Calculated properties

We ran r²SCAN on the (001) surface of Mg5Pt6Tl (P4/nmm) (remark: on (001), S nearest to Tl, H to Pt) and found that its kinetic barrier to dissociative adsorption of H2S gas with the r2SCAN meta-GGA is 0.46 eV, its r2SCAN H2S* dissociation barrier is 0.58 eV and its transition-state (TS) energy for H2S splitting at the r2SCAN level is 0.46 eV.